[SCAN] zincblende Sn₀.₅Ge₀.₅: mean atomic volume = 28.8 Å³/atom
[SevenNet-l3i5+D3(BJ) (machine-learned potential)] NbS2Br2 (P-1): mean atomic volume = 23.9 Å³/atom